First-principles data

crystal; theory; remark; log10 of the reverse rate constant in s⁻¹ at 300 °C, per site at unit coverages; log10 γ at 300 °C, γ = reaction probability per gas-surface collision
the reaction SiCl4* → SiCl3* + Cl* on Mo(110); harmonic transition-state theory on RPBE//rev-vdW-DF2; "the saddle is mainly another motion than the bond's breaking; further bonds break past the saddle"; -11.1; -9.4